Computed values

compound; symmetry; system; functional; remark; calculated E_gap [eV]
FeCoPt5Ni3; Cm; -; PBEsol+DMFT; -; 0.0
TiWP2; P-3m1; (10-10) surface, 11.0 Å film; HSE06 hybrid DFT; -; 0.0
monoclinic PtS6Sn2; C2/m, no. 12; atomically thin sheet, 2 layers; rev-vdW-DF2; -; 1.4
monoclinic Ni3Se4Te2(110) slab; C2/m, no. 12; 14.4 Å film; HSE06 hybrid DFT; -; 0.0
Rb2CdSnTe4; I-42m; -; DFT-LDA; -; 0.8
MnSeTe; P3m1; sheet, 1 layer; HSE06 hybrid DFT; -; 0.0
orthorhombic AlAsInSb(100) slab; Pmmn, no. 59; 7.5 Å film; HSE06 hybrid DFT; -; 0.0
MgSc2Pd4Sn; R-3m; (11-20) surface, 4.6 Å film; HISS; -; 0.0
orthorhombic BaS4Sr3Te4Zr2; Amm2, no. 38; -; HSE06 hybrid DFT; -; 0.6
RaO; -; (11-20) film, about 12 Å thick; TASK; doubtful; 1.3
In2AlBAs4; Amm2; -; DFT-LDA; -; 0.0
rhombohedral InSrZn2(11-20) slab; R3m, no. 160; 8.8 Å film; vdW-DF3-opt1; -; 0.0
orthorhombic MoPt5(100) slab; Cmmm, no. 65; 7.8 Å film; r2SCAN meta-GGA; -; 0.0
CsO3; P21/c; (001) surface, 7.7 Å film; HSE06 hybrid DFT; doubtful: the cells may differ in a second way, such as a distortion that only some of them made, so their differences needn't come from the stated change; 1.2
TaPt8; I4/mmm; -; HISS; -; 0.0
tetragonal Ag2GeSiSr(100) slab; I4mm, no. 107; 8.7 Å film; r²SCAN+rVV10; -; 0.0